Q: What does PET-OMat-S (machine-learned potential) give for Mn3Ni2 in #123 (remark: doubtful: it relaxed to a cell whose proportions differ from the given one's by over 8%)?
A: The mean atomic volume is 12.2 Å^3/atom.

Q: What does SG4 give for Cd2Zn2S3Te in #160?
A: The lowest optical phonon frequency at Γ (imaginary shown as negative) is 20.57 cm⁻¹.

Task: estimate the HSE06 hybrid DFT result for half-Heusler TiPtGe in F-43m (+1.5% biaxial strain in the (110) plane).
Answer: calculated min. direct gap 2.406 eV

Q: What does HSE12 give for Ta4GeSi in #97?
A: The DOS near E_F (about ±0.2 eV) is 0.368 states/eV per atom.